C in place of one Co atom in the top plane of the Co/Si-terminated CoSi2(110) surface / rev-vdW-DF2 (remark: this method missed its lab check on pure metals) / substitution energy (C taken from gaseous CH4 minus 2 H2, Co returned to ferromagnetic solid Co) 3.07 eV / segregation energy (from the like site 3.8 Å deep, negative if this site is favored) -1.07 eV
one silver atom incorporated on the scandium sublattice of Al₃Sc at 0.2 Å below the Al/Sc-terminated (111) face / RPBE on rescaled rev-vdW-DF2 geometries (remark: the same calculation in rev-vdW-DF2 missed its lab check on pure metals) / substitution energy (Ag taken from solid Ag, Sc returned to solid Sc) 1.61 eV / segregation energy (from the like site 4.9 Å deep, negative if this site is favored) -0.93 eV